Computed values

crystal & space group & case & method & remark & result \\
\hline
Cu$_2$CdSnS$_2$Te$_2$ & Fmm2 & - & HSE06 & - & calculated smallest direct gap 0.552 eV \\
Sr$_3$Se$_2$Te & P$\bar{3}$m1 & - & LDA & - & elastic constant C13 33.15 GPa; elastic constant C33 72.13 GPa; elastic constant C44 38.89 GPa; Poisson's ratio (Hill average) 0.244; longitudinal speed of sound in a polycrystal 4.122 km/s; transverse speed of sound in a polycrystal 2.397 km/s \\
Fr$_2$MoOI$_5$ & I4mm & uniaxial strain ∥ [110]: -4.5%, transverse dimensions constant & HSE06 & not the ground state & largest spin moment on one atom 0.472 μB; energy relative to the unstrained cell 3.359 meV/atom; uniaxial stress, positive in tension -0.552 GPa \\
Cu5ZnSe & P4/mmm & - & PBEsol & - & volume 13 Å³ per atom \\
FrCsAt$_2$ & P4/mmm & under biaxial strain of -0.8% in the (001) plane & r²SCAN & - & strain normal to the (001) plane 0.457 % \\
TaNb$_2$WP$_4$ & Pmm2 & - & LDA (VWN) & - & density of states within about 0.2 eV of the Fermi level 0.417 states/eV per atom \\
ordered Hf$_{0.5}$Ti$_{0.5}$GeO$_4$ & Cmmm & - & PET-OMAD-S (machine-learned potential) & - & shear modulus (Hill average) 112.5 GPa; Young's modulus (Hill average) 288.4 GPa; Poisson's ratio (Hill average) 0.282; longitudinal speed of sound in a polycrystal 7.466 km/s; transverse speed of sound in a polycrystal 4.114 km/s; elastic Debye temperature 625.4 K \\
Nb$_2$Ag & I4/mmm & - & AM05 & doubtful & mean Fermi velocity 5.153 10⁵ m/s \\